DFT results

ωB97X-D3(BJ) predicts that the gas-phase addition W((CH3)3CN)2(N(CH3)2)2 + CH3OH → W((CH3)3CNH)((CH3)3CN)(N(CH3)2)2(CH3O) has a H···O separation in the product after cleavage of this bond of 2.26 Å, a H–O Mayer bond order in the product (broken bond) of 0.00, a distance between the newly bonded W and O atoms in the product of 2.02 Å, a product Mayer bond order for the newly created W–O bond of 0.66, a distance between the newly bonded H and N atoms in the product of 1.01 Å and a product Mayer bond order for the newly created H–N bond of 0.93.
ωB97X-D3(BJ) predicts that the transition state of the gas-phase silylation Ni(dmap)2 + SiH2Cl2 → Ni(SiHCl2)(dmap) + Hdmap (singlet path; Hdmap: 1-dimethylamino-2-propanol, dmap: 1-dimethylamino-2-propoxide) (remark: spin-contaminated) has a distance between the H and O atoms of the bond being made of 1.00 Å and a Mayer bond order between the bond-forming H and O atoms of 0.80.